{"compound": "HgLaScCd", "space_group": "F-43m, no. 216", "method": "PBEsol", "c44 [GPa]": 24.88, "Poisson's ratio (Voigt–Reuss–Hill average)": 0.385, "speed of sound (longitudinal, polycrystalline) [km s⁻¹]": 3.228, "polycrystalline transverse sound velocity [km s⁻¹]": 1.395, "Debye characteristic temperature from elastic data [K]": 160.2}